{"formula": "perovskite BaO3Sn", "case": "W replacing Sn, substitution level 1/8", "xc": "HSE", "remark": "doubtful: it includes the strain energy of another functional's geometry", "substitution energy [eV]": 0.66}
{"formula": "HfTaCN", "sg": "P3m1", "case": "O substituting for C, 1 in 9", "xc": "r²SCAN+rVV10", "substitution energy [eV]": -2.58}
{"formula": "HfZrSn", "sg": "P4/nmm", "case": "Ge substituting for Sn, 1 in 8", "xc": "GGA-PBEsol", "substitution energy [eV]": -0.55}
{"formula": "FeGeSc", "sg": "I4/mmm", "case": "Zn replacing Ge, substitution level 1/10", "xc": "r²SCAN", "remark": "doubtful: it relaxed to a cell whose proportions differ from the given one's by over 8%", "substitution energy [eV]": 1.49}
{"formula": "B2S5Sr2", "sg": "P1", "case": "K replacing Sr (8-fold site), substitution level 1/8", "xc": "MACE-MPA-0 (machine-learned potential)", "substitution energy [eV]": 2.15}
{"formula": "Ge3Si", "sg": "P21/m", "case": "As replacing Ge (site 4 of 6), substitution level 1/24", "xc": "GGA-PBEsol", "substitution energy [eV]": 0.39}
{"formula": "L12 InPt3", "sg": "Pm-3m", "case": "Mg replacing In, substitution level 1/8", "xc": "HSE", "substitution energy [eV]": -0.60}
{"formula": "sodalite-type Al6Ca4O13", "case": "Rh replacing Al, substitution level 1/12", "xc": "GGA-PBEsol", "substitution energy [eV]": 8.36}